Computed values

Q: What does r2SCAN+rVV10 give for Mg2AlVN4 (I-4, No. 82) (temperature: 300)?
A: The lattice contribution to the c-axis thermal conductivity at 300 K from Boltzmann transport theory at the r2SCAN level is 64.16 W/mK.

Q: What does Boltzmann equation in r2SCAN give for zinc germanium dinitride (P-4m2, No. 115) (temperature: 300, grain: 20)?
A: The average κ_L at 300 K (BTE, r2SCAN) is 73.29 W/mK, the minimum principal component of κ_ph(300 K) from the BTE at the r²SCAN level is 63.48 W/mK, the lattice thermal conductivity anisotropy ratio κ_max/κ_min at 300 K (BTE, r2SCAN) is 1.23, the r2SCAN BTE mode-averaged phonon linewidth normalized by frequency at 300 K is 0.42 %, the Wigner coherence term as a fraction of the total lattice thermal conductivity at 300 K (r2SCAN, Boltzmann transport) is 0.31 % and the average lattice thermal conductivity at 300 K for a grain size of 20 nm (r2SCAN) is 12.4 W/mK.